DFT results

Calculations on N7 Sn8 Ti13 in R3̄m with r2SCAN yield an average volume per atom of 15 Å³ per atom.